Compound  System  Theory  Remark  Lowest formation energy plus long-range migration barrier (charge +1) [eV]
H_i in a melt-quenched a-InGaZnO4 model, dT/dt = -3 K/ps during the quench  sample average, EF set to the CBM, μ = ½E(H2)  HISS  a learned potential made the glass; the activation energy is too high, to judge by measurements  0.73
a-In-Ga-Zn-O (In:Ga:Zn = 3:1:1) containing an H_i defect  realization no. 3 of the 168-atom cell, electron chemical potential at the CBM, atomic reference ½H2  HSE06 (relaxed in HSE06)  a learned potential made the glass; the activation energy is too high, to judge by measurements; corrected for the glass's own relaxation  0.12